DFT results

MoDyO4Cl (C2/m); r2SCAN; VB1–VB2 splitting: 0.24 eV
Zn6Ba3Si4TeO20 (C2/m); r2SCAN; VB1–VB2 splitting: 0.21 eV
Ga2AgRbCl8 (P-3); r2SCAN+rVV10; VB1–VB2 splitting: 0.00 eV
AuAgF4 (I4/mcm); r2SCAN; VB1–VB2 splitting: 0.00 eV
SnBa2Te3 (C2/c); r2SCAN+rVV10; VB1–VB2 splitting: 0.00 eV
Al2VO4(OH)3 (C2/m); r2SCAN; VB1–VB2 splitting: 0.05 eV
Ti6Ba2O11N2 (C2/m); r2SCAN; VB1–VB2 splitting: 0.59 eV
Zn2Ba2P3 (C2/m); r2SCAN+rVV10; VB1–VB2 splitting: 0.58 eV